Formula & Space group & Functional & Result & experimental value \\
\hline
Cu6ZnGe2 & P-62m & DFT (r2SCAN) & density 8.56 g/cm³; energy above competing phases 90 meV/atom; cohesive energy 3.57 eV/atom; states at Fermi level 0.28 per eV per atom & - \\
ordered ZnGa$_{1.25}$Al$_{0.75}$O$_{4}$ & R$\bar{3}$m & DFT (r2SCAN) & density 5.61 g/cm³; energy above competing phases 8 meV/atom; cohesive energy 5.04 eV/atom & - \\
RbLuF4 & P21/c & DFT (r2SCAN) & density 5.59 g/cm³; energy above competing phases 15 meV/atom; cohesive energy 5.37 eV/atom & - \\
MoSb$_{2}$O$_{6}$ & Aea2 & DFT (r2SCAN) & density 5.59 g/cm³; energy above competing phases 24 meV/atom; cohesive energy 4.79 eV/atom & - \\
MoN2 & P-6m2 & DFT (r2SCAN) & density 7.26 g/cm³; energy above competing phases 41 meV/atom; cohesive energy 5.47 eV/atom & - \\
copper scandium telluride (CuScTe$_{2}$) & P3m1 & DFT (r2SCAN) & density 5.82 g/cm³; energy above competing phases 32 meV/atom; cohesive energy 4.01 eV/atom & - \\
rhombohedral Sb$_{2}$Te$_{3}$ & R$\bar{3}$m & r2SCAN+D4 & density 6.28 g/cm³; energy above competing phases -36 meV/atom & density = 6.52 g/cm³ (rhombohedral, 298 K) \\
CsScP$_{2}$Se$_{6}$ & P312 & DFT (r2SCAN) & density 3.47 g/cm³; energy above competing phases -20 meV/atom; cohesive energy 3.56 eV/atom & - \\
cesium thallium copper oxide (CsTlCu$_{2}$O$_{2}$) & P$\bar{4}$ & r2SCAN+U & density 6.12 g/cm³; energy above competing phases 48 meV/atom & - \\
Co3NiB2 & Pma2 & DFT (r2SCAN) & density 8.29 g/cm³; energy above competing phases 30 meV/atom; cohesive energy 5.39 eV/atom; states at Fermi level 0.65 per eV per atom & - \\
ordered Hg$_{0.5}$Cd$_{0.5}$As$_{2}$ & F222 & r2SCAN+rVV10 & density 6.76 g/cm³; energy above competing phases 24 meV/atom; cohesive energy 2.43 eV/atom & - \\
Ti-W compound TiW & Fd$\bar{3}$m & DFT (r2SCAN) & density 11.93 g/cm³; energy above competing phases 36 meV/atom; cohesive energy 6.34 eV/atom; states at Fermi level 1.38 per eV per atom & - \\
Ge4Si3H2Se3Cl6 & P21/c & r2SCAN+rVV10 & density 3.02 g/cm³; cohesive energy 3.54 eV/atom & - \\
titanium tantalum sulfide (TiTaS$_{4}$) & P2/m & r2SCAN+rVV10 & density 5.10 g/cm³; energy above competing phases 0 meV/atom; cohesive energy 5.63 eV/atom; states at Fermi level 0.37 per eV per atom & - \\
tantalum tungsten oxide (Ta$_{2}$W$_{2}$O$_{11}$) & C2 & r2SCAN+U & density 7.22 g/cm³; energy above competing phases 10 meV/atom & - \\
thallium copper oxide (TlCu$_{3}$O$_{2}$) & I4/mmm & r2SCAN+U & density 7.29 g/cm³; energy above competing phases 24 meV/atom & - \\